Y₂Ni₄GeP₃ in P4̄m2 by r2SCAN meta-GGA -> plasma frequency 3.78 eV, rms Fermi velocity 4.09 ×10⁵ m/s, resistivity times mean free path 15.2 ×10⁻¹⁶ Ω m², lowest plasma frequency 2.79 eV, highest plasma frequency 4.18 eV, resistivity times mean free path along best axis 12.6 ×10⁻¹⁶ Ω m²
ZnCoTi(PO4)3 in R3c by r2SCAN+U shifted to the HSE06 gap -> onset of direct absorption at 1 per μm 3.12 eV, theoretical onset above band gap 0.05 eV, onset of direct absorption at 10 per μm 3.22 eV, direct absorption at 589 nm 0.00 per μm, efficiency of an ideal solar cell 0.5 μm thick by direct absorption 3.4 %
CaBe2Ge2-type GdIr₂Si₂ by r2SCAN meta-GGA (remark: metallic, and in good metals electrons carry most of the heat) -> electronic thermal conductivity by Wiedemann Franz at 300 K (PBEsol) 16 W/(m K), bulk over shear modulus 2.58, longitudinal sound speed 4.94 km/s, transverse sound speed 2.50 km/s, mean sound speed 2.80 km/s, Debye temperature 326 K, minimum lattice thermal conductivity 0.84 W/(m K)
K₂VI₅ in C2 by r2SCAN+U+rVV10 shifted to the HSE06 gap -> refractive index at long wavelengths 1.90, electronic permittivity 3.61, refractive index at 589 nm 2.06, birefringence at long wavelengths 0.052, birefringence at 589 nm 0.099, onset of direct absorption at 1 per μm 2.36 eV
CrFe₃Ir₁₂ in P4/mmm by r2SCAN meta-GGA -> states at Fermi level with spin-orbit coupling 0.83 per eV per atom, cohesive energy with spin-orbit coupling 6.00 eV/atom
Ti₆NbNi₅ in Cmmm by r2SCAN meta-GGA -> electrons per atom (filled shells, Ti 3d) 2.9, band centre from the Fermi level (filled shells, Ti 3d) -2.08 eV, electrons per atom (filled shells, Nb 4d) 4.8, band centre from the Fermi level (filled shells, Nb 4d) -1.73 eV, electrons per atom (filled shells, Ni 3d) 8.8, band centre from the Fermi level (filled shells, Ni 3d) -2.55 eV
Mg₂ScS₃ in P3̄m1 by r2SCAN meta-GGA -> field gradient Vzz (Mg) 0.00 ×10²¹ V/m², field gradient Vzz (Sc) -0.44 ×10²¹ V/m², field gradient's asymmetry (Sc) 0.00, quadrupole coupling size (Sc) 2.34 MHz, highest NQR line (Sc) 0.502 MHz
YFeCuSi₂ in I4̄m2 by r2SCAN meta-GGA -> net moment 0.00 μB/atom
K₂TeCl₄ in I4/mmm by r2SCAN+rVV10 -> distance to the next valence band 1.53 eV
Ag₃SnBr₂F₆ in C2/m by r2SCAN meta-GGA -> energy of formation -1.63 eV/atom
BaCu₂Al₃ in P6/mmm by r2SCAN meta-GGA -> plasma frequency 4.85 eV, rms Fermi velocity 7.18 ×10⁵ m/s, resistivity times mean free path 15.9 ×10⁻¹⁶ Ω m², lowest plasma frequency 4.63 eV, highest plasma frequency 5.25 eV, resistivity times mean free path along best axis 14.3 ×10⁻¹⁶ Ω m²
Th₄Sb₃N₄ in Amm2 by r2SCAN meta-GGA -> nearest neighbours (Th–N) 2.33 Å, nearest neighbours (Sb–Sb) 2.81 Å
V₆SiC₄ in Cmcm by r2SCAN meta-GGA -> field gradient Vzz (Si) 1.08 ×10²¹ V/m², field gradient's asymmetry (Si) 0.90
C₁₆H₁₆Cl₂N₄O₆ in P1̄ by r2SCAN+rVV10 -> elastic constant (C11) 24.1 GPa, elastic constant (C12) 15.6 GPa, elastic constant (C13) 12.0 GPa, elastic constant (C22) 29.9 GPa, elastic constant (C23) 11.1 GPa, elastic constant (C33) 28.1 GPa
CaHf(PO₄)₂ in P3̄m1 by r2SCAN meta-GGA -> field gradient Vzz (Ca) -2.49 ×10²¹ V/m², field gradient's asymmetry (Ca) 0.00, quadrupole coupling size (Ca) 2.45 MHz, highest NQR line (Ca) 0.526 MHz, field gradient Vzz (Hf) -15.4 ×10²¹ V/m², field gradient's asymmetry (Hf) 0.00
TaVRh₂ in P4/mmm by r2SCAN meta-GGA -> nearest neighbours (Ta–Rh) 2.72 Å, nearest neighbours (V–Rh) 2.72 Å